DFT results

Al3N8Ta3 (P-6), 10 GPa by DFT (LDA) -> volume 12.9 Å³/atom
Al2InP3 (I-4m2) by DFT-PBEsol -> shear modulus (Hill average) 40.43 GPa, Young's modulus (Hill average) 103.8 GPa, elastic constant C11 143.2 GPa, elastic constant C12 36.29 GPa, elastic constant C13 61.94 GPa